Simulation summary

VNi4Cu3 (I4/mmm, No. 139) by r2SCAN -> bare intraband plasma frequency ħω_p 3.46 eV, lowest plasmon energy ħω_pl 11.39 eV, −ε1/ε2 at 633 nm 0.53, solar energy absorption of an opaque layer 31 %, fraction of daylight transmitted by a 10-nm-thick film 14 %, width of the energy range where the principal components of Re ε differ in sign 0.00 eV
CaAg2Zn10 (Fmmm, No. 69) by r2SCAN -> density of states at the Fermi level 0.35 per eV per atom
LaCuGaGe2 (I-4m2) by r2SCAN -> L* (CIELAB colour) 79, CIE a* 2, color parameter b* -1, CIE 1976 a,b chroma 2
V12AuGe3 (Pmmm, No. 47) by r2SCAN -> average QTAIM atomic volume of V 11.8 Å^3, average QTAIM atomic volume of Au 22.1 Å^3, average QTAIM atomic volume of Ge 18.6 Å^3
Tl2TeS3 (Pnma, No. 62) by r²SCAN+rVV10 shifted to the HSE06 gap -> refractive index along the a axis at 589 nm 3.53, n (E ∥ b, λ = 589 nm) 4.00, n (E ∥ c, λ = 589 nm) 3.64
Pd8In2P (Immm, No. 71) by r2SCAN -> L* (CIELAB colour) 81, CIE a* 0.00, color parameter b* 7, CIE 1976 a,b chroma 7
HoRhIn (P-62m) by r2SCAN -> principal component of the electric field gradient at the indium site -2.62 ×10²¹ V/m², quadrupole asymmetry parameter for indium 0.26, In quadrupolar coupling magnitude 48.8 MHz, highest nuclear quadrupole resonance frequency of indium 8.09 MHz
Mn4Zn9 (I-43m, No. 217) by r2SCAN -> magnetic moment per atom 0.54 μB/atom